{"formula": "SnZnTl2Se4", "sg": "I-42m, #121", "xc": "MS-PBEl", "orientationally averaged effective hole mass (harmonic average) [m₀]": 0.659}
{"formula": "Al4SrBaO8", "sg": "P1, #1", "xc": "GGA-PBEsol", "remark": "doubtful", "orientationally averaged effective hole mass (harmonic average) [m₀]": 9.188}
{"formula": "1T-HfS2", "case": "uniaxial strain ε = -1% along [0001]", "xc": "r2SCAN+D3(BJ)", "orientationally averaged effective hole mass (harmonic average) [m₀]": 0.763, "ΔE vs. the undeformed cell [meV per atom]": 0.359, "uniaxial stress (tension positive) [GPa]": -0.405}
{"formula": "NiRbO6I", "sg": "P312, #149", "case": "under 3 GPa pressure", "xc": "GGA-PBEsol", "remark": "doubtful", "orientationally averaged effective hole mass (harmonic average) [m₀]": 3.841}
{"formula": "MgSr2H6", "sg": "P-3m1, #164", "xc": "mBEEF", "remark": "doubtful", "orientationally averaged effective hole mass (harmonic average) [m₀]": 0.972}
{"formula": "SrBiF5", "sg": "Immm", "xc": "r²SCAN", "orientationally averaged effective hole mass (harmonic average) [m₀]": 0.671}
{"formula": "GaAlO3", "sg": "C2/c, #15", "case": "lattice parameters set to ScGaO3 values", "xc": "r²SCAN", "orientationally averaged effective hole mass (harmonic average) [m₀]": 2.737}
{"formula": "Pt2SnO6", "sg": "C2/m, #12", "case": "[001]–[010] shear strain: +3%", "xc": "r2SCAN+D3(BJ)", "orientationally averaged effective hole mass (harmonic average) [m₀]": 2.243, "ΔE vs. the undeformed cell [meV per atom]": 2.210, "shear stress σs [GPa]": 1.934}
{"formula": "TiSr4GeO8", "sg": "Cmmm, #65", "case": "lattice parameters set to Sr4SiGeO8 values", "xc": "GGA-PBEsol", "remark": "doubtful", "orientationally averaged effective hole mass (harmonic average) [m₀]": 1.347}
{"formula": "Zn4Cd3HgTe8", "sg": "R3m, #160", "xc": "GGA-PBEsol", "orientationally averaged effective hole mass (harmonic average) [m₀]": 0.121}
{"formula": "Y2Sr2O5", "sg": "P4/mmm, #123", "case": "lattice parameters set to Sr2Sc2O5 values", "xc": "r²SCAN", "remark": "doubtful", "orientationally averaged effective hole mass (harmonic average) [m₀]": 1.176}
{"formula": "PbTlSbBr6", "sg": "P312, #149", "xc": "GGA-PBEsol", "orientationally averaged effective hole mass (harmonic average) [m₀]": 0.544}
{"formula": "MoZnPb2O6", "sg": "I4/m, #87", "xc": "r²SCAN", "remark": "doubtful", "orientationally averaged effective hole mass (harmonic average) [m₀]": 0.600}
{"formula": "KTaN2", "sg": "Fd-3m", "xc": "LDA", "remark": "doubtful", "orientationally averaged effective hole mass (harmonic average) [m₀]": 0.497}
{"formula": "In2Cd4AsPN8", "sg": "Pm, #6", "case": "lattice parameters set to Zn4In2AsPN8 values", "xc": "GGA-PBEsol", "remark": "doubtful", "orientationally averaged effective hole mass (harmonic average) [m₀]": 1.158}
{"formula": "C18H4Cl4As4S4", "sg": "P-1, #2", "case": "uniaxial strain ε = +3% along [001]", "xc": "r2SCAN+D4", "remark": "doubtful", "orientationally averaged effective hole mass (harmonic average) [m₀]": 2.482}